Simulation summary

triclinic Ge4SeS3 (space group P-1, #2), Ge-site Mo (Mo_Ge), ordered-alloy cell, site 2i, S coordination number 3, mean interatomic distance to these S atoms 2.44 Å | r²SCAN+rVV10 with HSE06 band edges (remark: such peaks were too low in GaN) | emission peak if radiative (electron capture at charge +1): 0.65 eV